DFT results

hybrid DFT (HSE06) predicts that B3 MgSe has an atomic volume of 26.4 A^3/atom.
DFT (r2SCAN) predicts that RuMg in P4/mmm has an atomic volume of 15.7 A^3/atom.